Computed values

LDA predicts that Pb substituting for Cr in PdCr2Te4 (I41/amd) (1 in 8) has a DOS within ~0.4 eV of EF of 0.522 states/eV per atom, a spin polarization near EF of 19.67 %, a M_tot per cell of 17.03 μ_B and a largest atomic spin magnetic moment of 2.985 μ_B.

HSEsol gives the (101) facet of tetragonal NbAu4 (I4/mmm) (8.6 Å slab) a calculated electronic band gap of 0.00 eV.

HISS+SOC predicts that a sheet of Sn2PtSe6 (C2/m) (1 layer) (remark: doubtful: this k-mesh is coarse for a metal) has an ionization potential (IP) of 6.51 eV.

HSE06 predicts that a Co dopant on a Ni site (site 2 of 3) in rhombohedral Ba6Ni5O15 (R32) (1 of 5 replaced) has a calculated energy gap between occupied and unoccupied states of 1.726 eV, a M_tot per cell of 3 μ_B and a largest atomic spin magnetic moment of 1.884 μ_B.

MACE-MPA-0 (machine-learned potential) gives tetragonal ordered InSb0.5P0.5 (P-4m2) a bulk modulus B0 of 49 GPa.

PBEsol gives monoclinic ordered PbS0.25Se0.75 (P21/m) a calculated energy gap between occupied and unoccupied states of 0.164 eV.

HSE06 gives the (10-10) facet of hexagonal Ni2Si (P-62m) (5.5 Å slab) (remark: doubtful) a workfunction of 4.87 eV. Experimentally, Ni2Si (Pnma) has a work function of 4.79 eV (polycrystal).

vdW-DF-cx gives cubic BaFeO3 (remark: doubtful) a spin polarization near EF of -22.03 %.

r2SCAN predicts that an As dopant on a N site in monoclinic Ba3NF3 (P21/m) (1 of 4 replaced) has a substitution energy E_sub of -0.53 eV.

r2SCAN gives a Lu dopant on a Ba site in triclinic BaZnP2O7 (P-1) (1 of 4 replaced) a substitution energy E_sub of 2.63 eV.

r²SCAN+rVV10 gives a neutral Cr monovacancy (site 1 of 2) in rhombohedral Cr4BiSe8 (R-3m) (supercell size: 26 atoms) a DOS within ~0.4 eV of EF of 0.509 states/eV per atom, a spin polarization near EF of 52.57 %, a M_tot per cell of 16.82 μ_B and a largest atomic spin magnetic moment of 3.014 μ_B.

PBEsol predicts that a neutral Ag monovacancy (site 5 of 5) in monoclinic Ag5CuAl4 (Pm) (supercell size: 40 atoms) has a DOS within ~0.4 eV of EF of 0.257 states/eV per atom.

PBEsol gives Sc6Fe3Zn3B2C (C2/m) an enthalpy of formation of -0.30 eV atom⁻¹.

r²SCAN+SOC gives the (10-10) surface of Zr3Ir2RhAl3 (P-62m) (6.1 Å film) a DOS within ~0.2 eV of EF of 0.679 states/eV per atom.

PBEsol gives the (010) facet of orthorhombic YAlO3 (Pmc21) (11.3 Å slab) an electron affinity χ of 2.45 eV.

HSE06 predicts that a neutral Co monovacancy (next to 6 Ga and 3 Hf) in trigonal Hf3Co2Ga4 (P3) (supercell size: 27 atoms) has a DOS within ~0.4 eV of EF of 0.341 states/eV per atom.

r2SCAN predicts that a neutral Pd-on-Au antisite (8-fold site) in SrPdAu4 (P-6m2) (36-atom cell) (remark: doubtful) has a DOS within ~0.4 eV of EF of 0.234 states/eV per atom.

HSE03 predicts that the (001) facet of tetragonal Y5Bi4S (I4/m) (6.1 Å slab) (remark: doubtful: it includes the strain energy of another functional's geometry) has an E_surf of 0.45 J/m2.

HISS predicts that Ba4Pd3 (I-43d) has a DOS within ~0.4 eV of EF of 0.485 states/eV per atom.

HSE06 gives a neutral W monovacancy (14-fold site) in trigonal WMoCr (P3m1) (36-atom supercell, referenced to the pure elements) (remark: doubtful: it includes the strain energy of another functional's geometry) an E_form of 4.80 eV.

r2SCAN gives an Al dopant on a Zn site (site 1 of 3) in rhombohedral Cd3HgZn3Te7 (R3m) (1 of 9 replaced) (remark: doubtful) a substitution energy E_sub of 1.01 eV.

HSE06 predicts that a P dopant on a Se site (site 1 of 2) in rhombohedral MgScSe2 (R3m) (1 of 14 replaced) has a substitution energy E_sub of 0.48 eV.

HSE06 predicts that a neutral As vacancy (4-fold site) in Ba2Ag4BiAs3 (P-4m2) (30-atom cell, from the pure elements) (remark: doubtful: it includes the strain energy of another functional's geometry) has an E_form of 0.43 eV.

r2SCAN predicts that the (11-20) facet of trigonal Sn3Ge4C (P3m1) (8.1 Å slab) has an avg. NN distance rNN of 2.356 Å, a geometric slab thickness excluding atomic radii of 7.382 Å and a shortest interatomic distance of 1.842 Å.

PET-MAD-S 1.6 (machine-learned potential) predicts that tetragonal Ti4NbVSi4 (P4/m) has a transverse elastic wave velocity in the polycrystal of 4.712 km/s and a Debye temperature derived from elastic moduli of 629.2 K.

BEEF-vdW gives a neutral Al monovacancy in orthorhombic LaTi2AlO6 (Pmc21) (40-atom supercell, referenced to the pure elements) (remark: doubtful: it includes the strain energy of another functional's geometry) an E_form of -0.48 eV.

HSE06 gives tetragonal YSc2InC (P4/mmm) a calculated electronic band gap of 0.00 eV.

revTPSS gives a N dopant on an O site in trigonal Ag5Pb2O6 (P-31m) (1 of 12 replaced) a DOS within ~0.4 eV of EF of 0.089 states/eV per atom.

r2SCAN gives cubic V2WFe (Fm-3m) (remark: doubtful: the average over energy may be far from the value at the Fermi level itself, and can even change the other way) a DOS within ~0.4 eV of EF of 0.634 states/eV per atom.

r²SCAN+D3(BJ) predicts that monoclinic NiV2Se6 (C2/m) has a DOS within ~0.2 eV of EF of 0.288 states/eV per atom.

vdW-DF2 gives monoclinic LaNi4Zn8 (C2/m) a DOS within ~0.4 eV of EF of 0.557 states/eV per atom.

r2SCAN predicts that a neutral P-on-As antisite (site 1 of 3) in Al7P2As5 (Imm2) (28-atom cell, from the pure elements) has an E_form of -0.22 eV.